Simulation summary

At the r²SCAN+rVV10 with HSE06 band edges level, P213 CoSi(111) on P63/m Ba4Ta2O9(0001) (remark: this method failed a lab check: a barrier's change between two metals on one substrate) shows an electron injection barrier of 3.04 eV and a hole injection barrier of 2.56 eV.

According to r²SCAN+rVV10 with HSE06 band edges, TaMoN(001) on MnTe(11-20) (remark: this method failed a lab check: a barrier's change between two metals on one substrate) has an electron injection barrier of 0.340 eV and a hole injection barrier of 0.725 eV.

At the r²SCAN with HSE06 band edges level, the Mg/InAlAs2(001) interface (remark: this method failed a lab check: a barrier's change between two contacts on one III–V crystal; this method failed a lab check: a barrier's change between two nitrides or other such compounds on Si or Ge) shows an electron injection barrier of 0.238 eV and a hole injection barrier of 1.12 eV.

According to r²SCAN+rVV10 with HSE06 band edges, the Ag(111)/1L α-In2Se3 (tetrahedral In down) junction (remark: this method failed a lab check: a barrier's change between two contacts, against spectra) has an electron injection barrier of 0.168 eV and a hole injection barrier of 1.37 eV.

According to r²SCAN+rVV10 with HSE06 band edges, WB2(0001) on MgCN2(01-12) (remark: this method failed a lab check: a barrier's change between two metals on one substrate) has an electron injection barrier of 2.11 eV and a hole injection barrier of 2.92 eV.

According to r²SCAN+rVV10 with HSE06 band edges, Cmcm NiB(110) on R-3c AlF3(11-20) (remark: this method failed a lab check: a barrier's change between two metals on one substrate) has an electron injection barrier of 2.37 eV and a hole injection barrier of 8.38 eV.

At the r²SCAN+rVV10 with HSE06 band edges level, monolayer PtSe2 on ZrN(100) (remark: this method failed a lab check: a barrier's change between two contacts, against spectra) shows an electron injection barrier of 0.635 eV and a hole injection barrier of 1.11 eV.

According to r²SCAN+rVV10 with HSE06 band edges, Sb2Te(0001) on hexagonal MoS2(0001) (remark: this method failed a lab check: a barrier's change between two metals on one substrate) has an electron injection barrier of 0.263 eV and a hole injection barrier of 1.18 eV.

At the r²SCAN with hybrid band edges level, the GaN/a-Nb0.8Ca0.2O2.2 interface (remark: a learned potential made the glass; this method failed a lab check: barrier for electrons) shows a conduction-band offset ΔEc (Nb0.8Ca0.2O2.2 relative to GaN) of 1.10 eV.

At the r²SCAN+rVV10 with HSE06 band edges level, the PdBi2/1L HfS2 junction (remark: this method failed a lab check: a barrier's change between two contacts, against spectra) shows an electron injection barrier of 0.239 eV and a hole injection barrier of 1.81 eV.

According to r²SCAN+rVV10 with HSE06 band edges, Pt(001) on ZnO(10−10) (wurtzite structure) has an electron injection barrier of 0.702 eV. Experimentally, Pt on ZnO has a Schottky barrier for electrons of 0.75 eV (high vacuum-cleaved surface).

According to r²SCAN+rVV10 with HSE06 band edges, Im-3m Nb(110) on P2/c InTaO4(010) (remark: this method failed a lab check: a barrier's change between two metals on one substrate) has an electron injection barrier of 1.01 eV and a hole injection barrier of 4.35 eV.

At the r²SCAN+rVV10 with HSE06 band edges level, Fm-3m Au(111) on P-3m1 Ba3MgNb2O9(0001) (remark: this method failed a lab check: a barrier's change between two metals on one substrate) shows an electron injection barrier of 2.61 eV and a hole injection barrier of 1.64 eV.

At the r²SCAN+rVV10 with HSE06 band edges level, W2C(010) on Ag4SiO4(110) (remark: this method failed a lab check: a barrier's change between two metals on one substrate) shows an electron injection barrier of 0.511 eV and a hole injection barrier of 1.29 eV.

According to r²SCAN+rVV10 with HSE06 band edges, P63/mmc NiSb(10-10) on P63/mmc YCuO2(10-10), fit 2 (remark: this method failed a lab check: a barrier's change between two metals on one substrate) has an electron injection barrier of 2.53 eV and a hole injection barrier of 1.40 eV.

At the r²SCAN+rVV10 with HSE06 band edges level, R-3m PtCoO2(11-20) on I-42m Zr3GeO8(101) (remark: this method failed a lab check: a barrier's change between two metals on one substrate) shows an electron injection barrier of 2.73 eV and a hole injection barrier of 2.98 eV.

At the r²SCAN+rVV10 with HSE06 band edges level, Cu(110) on cubic ZrO2(110) (remark: this method failed a lab check: a barrier's change between two metals on one substrate) shows an electron injection barrier of 1.21 eV and a hole injection barrier of 3.78 eV. Experimentally, Cu on ZrO2 has a Schottky barrier for electrons of 3.25 eV (ALD film on (100) Si, internal photoemission).

At the r²SCAN+rVV10 with HSE06 band edges level, the PdTe2/1L ZrNCl junction (remark: this method failed a lab check: a barrier's change between two contacts, against spectra) shows an electron injection barrier of 0.286 eV and a hole injection barrier of 2.60 eV.

According to r²SCAN+rVV10 with HSE06 band edges, P63/mmc Hf2S(10-10) on Pmn21 Te2SO7(010) (remark: this method failed a lab check: a barrier's change between two metals on one substrate) has an electron injection barrier of 2.44 eV and a hole injection barrier of 2.39 eV.

At the r²SCAN+rVV10 with HSE06 band edges level, TmAu(100) on IrP3(100) (remark: this method failed a lab check: a barrier's change between two metals on one substrate; 4f levels left out) shows an electron injection barrier of 1.08 eV and a hole injection barrier of -0.384 eV.

At the r²SCAN+rVV10 with HSE06 band edges level, NbPd3(101) on NaInSe2(01-12) (remark: this method failed a lab check: a barrier's change between two metals on one substrate) shows an electron injection barrier of 0.487 eV and a hole injection barrier of 1.29 eV.

According to r²SCAN+rVV10 with HSE06 band edges, IrGe(001) on ferroelectric orthorhombic HfO2(100) (remark: this method failed a lab check: a barrier's change between two metals on one substrate) has an electron injection barrier of 1.85 eV and a hole injection barrier of 4.19 eV.

According to r²SCAN+rVV10 with HSE06 band edges, Pt(110) on SrTa2O6(100) (remark: this method failed a lab check: a barrier's change between two metals on one substrate) has an electron injection barrier of 1.55 eV and a hole injection barrier of 3.26 eV.

According to r²SCAN with HSE06 band edges, HfN on GaAs(110) (remark: this method failed a lab check: a barrier's change between two contacts on one III–V crystal; this method failed a lab check: a barrier's change between two nitrides or other such compounds on Si or Ge) has an electron injection barrier of 0.775 eV and a hole injection barrier of 0.451 eV.